DFT results

Hg$_7$Sb$_2$ (R$\bar{3}$m) | r2SCAN+rVV10 | magnetic moment 0.0 μB per atom
Hg3Pb4 (I-43d) | a learned potential, quasi-harmonic to first order, on a structure that the potential relaxed and DFT didn't | mean linear thermal expansion at 300 K by a learned potential 24.6 10⁻⁶/K | mean Grüneisen parameter at 300 K by a learned potential 2.31 | thermal pressure coefficient at 300 K by a learned potential 3.44 MPa/K | thermal expansion along a at 300 K by a learned potential 24.6 10⁻⁶/K | thermal expansion along b at 300 K by a learned potential 24.6 10⁻⁶/K | thermal expansion along c at 300 K by a learned potential 24.6 10⁻⁶/K
Hg$_4$SbF$_5$ (C2) | HSE06 | computed least direct gap 1.37 eV
In$_2$Ba$_3$Ge$_2$ (Immm) | r2SCAN | density 5.39 g/cm³ | energy above competing phases 32 meV/atom | cohesive energy 3.33 eV/atom | states at Fermi level 0.36 per eV per atom
sodium aluminum fluoride (Fm$\bar{3}$m) | r2SCAN+rVV10 | magnetic moment 0.0 μB per atom
InMg$_2$LiS$_4$ (P2/m) | r2SCAN | density-of-states mass of the electrons 0.29 mₑ | electron mass in the lightest direction 0.22 mₑ | electron mass in the heaviest direction 0.34 mₑ | electrons' distance to the next band at their edge 3.43 eV | density-of-states mass of the holes 3.48 mₑ | hole mass in the lightest direction 0.67 mₑ
LiHg(BF4)F2 (P1) | HSE06 | computed band gap 5.9 eV
PtCu4Al2 (C2/m) | r2SCAN, from the optical spectrum | plasma energy of the free electrons 6.99 eV
α-PbO2-type magnesium fluoride, temperature: 300 | Boltzmann equation in PET-MAD (on a structure that the potential relaxed and DFT didn't) | free path beyond which half of the heat is carried at 300 K by the Boltzmann equation in a learned potential 19.2 nm
Al$_2$ZnNb (I$\bar{4}$m2) | r2SCAN | magnetic moment 0.0 μB per atom
SnAuTh (P3m1) | r2SCAN | density 11.66 g/cm³ | energy above competing phases 14 meV/atom | cohesive energy 4.94 eV/atom | states at Fermi level 0.57 per eV per atom
AuGeAs (P2$_1$3) | PBE | magnetic moment 0.0 μB per atom